First-principles data

the reactant complex of the gas-phase ligand exchange MoO2Cl2 + Ga(CH3)3 → MoO2(CH3)Cl + Ga(CH3)2Cl, singlet; PW6B95-D3(BJ)//ωB97X-D3(BJ) (remark: not checked against measurements); enthalpy at 298 K relative to the separated reactants -27.1 kJ/mol
the product complex of the gas-phase reaction Hf(CH3)2Cp2 + HOSiH2OSiH2OH → Hf(OSiH2OSiH2OH)(CH3)2Cp + CpH, singlet; path: direct proton transfer from the second OH; second reactant: a molecular model of a pair of neighbouring silanols; surface modeled: silica; PW6B95-D3(BJ)//ωB97X-D3(BJ) (remark: not checked against measurements); enthalpy at 298 K relative to the separated reactants -43.2 kJ/mol
intermediate of the gas-phase reaction Mo(N(CH3)2)4 + cyclo[NHSiH2NHSiH2] → Mo(NHSiH2NHSiH2N(CH3)2)(N(CH3)2)3, singlet, with both the old and the new bonds; second reactant: a molecular model of a silazane ring of two Si; surface modeled: silicon nitride; PW6B95-D3(BJ)//ωB97X-D3(BJ) (remark: not checked against measurements; a structure keeps a stray imaginary mode); enthalpy at 298 K relative to the separated reactants -45.7 kJ/mol
reactant complex of the gas-phase ligand exchange Cu(hfac)(vtms) + BH3 → CuH(vtms) + BH2OC(CF3)(CHC(CF3)(O)), singlet; hfac: hexafluoroacetylacetonate, vtms: vinyltrimethylsilane, SiC5H12; PW6B95-D3(BJ)//ωB97X-D3(BJ) (remark: not checked against measurements); enthalpy at 298 K relative to the separated reactants -50.6 kJ/mol
gas-phase WH(CH3)5···BH3 adduct formed prior to ligand exchange to WH2(CH3)4 and BH2CH3, multiplicity: singlet; PBE0-D3(BJ)//ωB97X-D3(BJ) (remark: not checked against measurements); enthalpy at 298 K relative to the separated reactants -121.8 kJ/mol
intermediate in the gas-phase ligand-exchange reaction InH(CH3)2 + BH3 → InH2(CH3) + BH2CH3, singlet spin state, old bonds retained alongside the new; ωB97M-V//ωB97X-D3(BJ) (remark: not checked against measurements); enthalpy at 298 K relative to the separated reactants -111.3 kJ/mol
reactant complex of the gas-phase ligand exchange Ir(Me-amd)(CO)2 + AlCl3 → IrCl(CO)2 + Al(Me-amd)Cl2, singlet; Me-amd: N,N'-dimethylacetamidinate; r²SCAN-D4//ωB97X-D3(BJ) (remark: not checked against measurements); enthalpy at 298 K relative to the separated reactants -149.8 kJ/mol
reactant complex of the gas-phase abstraction Pt(CH3)3Cp + Cl → Pt(CH2)(CH3)2Cp + HCl, multiplicity: doublet; PBE0-D3(BJ)//ωB97X-D3(BJ) (remark: not checked against measurements); enthalpy at 298 K relative to the separated reactants -119.2 kJ/mol
product complex of the gas-phase abstraction Co(tmeda)Cl2 + O → Co(CH3N(CH2)CH2CH2N(CH3)CH3)Cl2 + OH, quartet; tmeda: tetramethylethylenediamine; ωB97M-V//ωB97X-D3(BJ) (remark: not checked against measurements); enthalpy at 298 K relative to the separated reactants -315.5 kJ/mol
gas-phase RhHCl2···BH3 adduct formed prior to ligand exchange to RhH2Cl and BH2Cl, triplet electronic state; PBE0-D3(BJ)//ωB97X-D3(BJ) (remark: not checked against measurements); enthalpy at 298 K relative to the separated reactants -95.9 kJ/mol
intermediate in the gas-phase ligand-exchange reaction AlF3 + SnCl4 → AlClF2 + SnCl3F, singlet spin state, old bonds retained alongside the new; ωB97M-V//ωB97X-D3(BJ) (remark: not checked against measurements); enthalpy at 298 K relative to the separated reactants -70.7 kJ/mol
the product complex of the gas-phase protolysis Sb(N(CH3)2)3 + HI → Sb(N(CH3)2)2I + HN(CH3)2, singlet; r²SCAN-D4//ωB97X-D3(BJ) (remark: not checked against measurements); enthalpy at 298 K relative to the separated reactants -131.3 kJ/mol
the reactant complex of the gas-phase protolysis SnCl4 + CH3CH(CH3)OH → Sn(CH3CH(CH3)O)Cl3 + HCl, singlet; PW6B95-D3(BJ)//ωB97X-D3(BJ) (remark: not checked against measurements); enthalpy at 298 K relative to the separated reactants -41.8 kJ/mol
pre-reactive complex for the protonolysis reaction Sc(OH)2Br + H2O → Sc(OH)3 + HBr in the gas phase, multiplicity: singlet; PW6B95-D3(BJ)//ωB97X-D3(BJ) (remark: not checked against measurements); enthalpy at 298 K relative to the separated reactants -96.3 kJ/mol
an intermediate of the gas-phase insertion HfF4 + SiHCl → Hf(SiHClF)F3, singlet, with both the old and the new bonds; PW6B95-D3(BJ)//ωB97X-D3(BJ) (remark: not checked against measurements); enthalpy at 298 K relative to the separated reactants -115.2 kJ/mol
the reactant complex of the gas-phase protolysis WO2(NH2)Cl + NH3 → WO2(NH2)2 + HCl, singlet; PBE0-D3(BJ)//ωB97X-D3(BJ) (remark: not checked against measurements); enthalpy at 298 K relative to the separated reactants -67.0 kJ/mol